First-principles data

At the DFT (PBEsol) level, the band of the skeletal bend at C bonded to two C and N (mixed with the skeletal bend at CH bonded to two C; the 2nd highest in wavenumber of 4 such; one mode per cell) at the reacting site after the step OH* + aniline → NHPh* + H2O on (-111) facet of monoclinic HfO2 hydroxylated to 2.3 terminal and 2.3 bridging OH sites per nm² (A_cell = 1.3 nm²) (remark: not checked against measurements; the product may have lower forms) shows an IR intensity per cell with the field normal to the surface of 14 km/mol.
At the optB88-vdW//rev-vdW-DF2 level, the reaction CN* → C* + N* on Rh(111) precovered with 4.0 C per nm² (1.01 nm² cell) (remark: the same calculation in rev-vdW-DF2 missed its lab check on clean surfaces' barriers; the layer rearranges into a higher form than its reference, and a lower one may exist) shows a forward activation barrier from the adsorbed reactant of 1.91 eV.